Simulation summary

When the reaction NH3(g) + H* → NH2* + H2(g) (exchange with a surface group; the molecule's H atom bonds to the surface group's H atom, and the rest of the molecule stays on the surface) at a surface Ga atom on otherwise uncovered (10-10) surface of GaN (1.32 nm² supercell) is calculated with r2SCAN+rVV10, the H-H distance at the transition state (a bond that the reaction forms) is 0.76 Å, the N-H distance at the transition state (a bond that the reaction breaks) is 2.41 Å, the Ga-H distance at the transition state (a bond that the reaction breaks) is 2.34 Å and the lower bound on the transition state's imaginary frequency is 146 cm-1. We ran PBEsol ΔSCF on r2SCAN+rVV10 geometries on a C atom (in C16H41N4Nb; bonded to 2 H, N and C; C-N 1.50 Å, C-C 1.51 Å) of reacted Nb(NtBu)(NEt2)3 (turned into C16H41N4Nb (with H2 from the slab, on O)) on α-cristobalite SiO2(101) with 4.9 single silanols per nm² (coverage 0.61 per nm²) (remark: its lab check passed, but had no case like this; other products may be lower) and found that its core-level C 1s binding energy (from the vacuum level of the adsorbate-free surface, calibrated to one measured line) is 290.80 eV.